(101̄0) SrNiCu₂Ga₄ surface [R3̄m], 3.6 Å film
functional: HSE03
remark: doubtful: it includes the strain energy of another functional's geometry
E_surf: 1.1 J/m^2

Sr₂PbGe₂ [Cmmm], Oᵢ⁰ defect, 30-atom cell
functional: vdW-DF2
N(E) within ~0.4 eV of EF: 0.379 states/eV per atom